Calculations on GaCu2RhSc4 in R-3m with PET-OMat-S (machine-learned potential) yield a K_0 of 94 GPa.

With DFT (PBEsol), we obtain for Ga4In4P7As in Cm a K_0 of 72 GPa.

Calculations on VSc2AsO8 in I-4m2 with DFT (PBEsol) yield a K_0 of 158 GPa.

With PET-MAD-S 1.6 (machine-learned potential), we obtain for Pt4Pd2Y2Si in C2/m a K_0 of 152 GPa.

With PET-OMat-S (machine-learned potential), we obtain for Ru12W in Im-3 a K_0 of 273 GPa.

Calculations on Zr3Sc6SO2 in C2/m with HSE06 hybrid DFT yield a K_0 of 96 GPa.

With DFT (PBEsol), we obtain for In8Mg3Sr3 in Immm a K_0 of 41 GPa.

Calculations on Pt2Ni4Al9 in R3 with DFT (PBEsol) yield a K_0 of 149 GPa.

Experiment gives PbSe (Fm-3m) a bulk modulus of 54.1 GPa (298 K). Calculations on rock-salt lead monoselenide with MACE-MPA-0 (machine-learned potential) yield a K_0 of 44 GPa.

Calculations on Li12PtNi in P2/m with PET-OMat-S (machine-learned potential) yield a K_0 of 24 GPa.

With DFT (PBEsol), we obtain for GaNiRuMn in F-43m a K_0 of 210 GPa.

With EAM (force field), we obtain for Ni5PtFe in R3m a K_0 of 168 GPa.

Calculations on CoAgCs2I4Cl2 in C2/m with SevenNet-l3i5+D3(BJ) (machine-learned potential) yield a K_0 of 14 GPa.

Calculations on La6NSe3S2 in C2/m with PET-OMAD-S (machine-learned potential) yield a K_0 of 74 GPa.

Calculations on CaSrBa2S4 in Cmmm with r2SCAN meta-GGA yield a K_0 of 49 GPa.

Calculations on In2Mg7 in P-31m with MACE-MPA-0 (machine-learned potential) yield a K_0 of 37 GPa.

Calculations on Ni12WRe2 in I4/m with DFT (PBEsol) yield a K_0 of 272 GPa.

Calculations on Ir4In3YO14 in R-3m with DFT (PBEsol) yield a K_0 of 204 GPa.

Calculations on AuNaI3 in C2/m with PET-MAD-S 1.6+D3(BJ) (machine-learned potential) yield a K_0 of 16 GPa.

Calculations on Sc2C3N6 in R32 with PET-OMAD-S (machine-learned potential) yield a K_0 of 92 GPa.

With HSE06 hybrid DFT, we obtain for Hg2MgSTeSe in P1 a K_0 of 48 GPa.

With HSE06 hybrid DFT, we obtain for SiSO in I212121 a K_0 of 32 GPa.

With PET-OMat-S (machine-learned potential), we obtain for Zn2PdZr3 in P4/mmm a K_0 of 112 GPa.

With EAM (force field), we obtain for MoW4Ta3 in P4/mmm a K_0 of 253 GPa.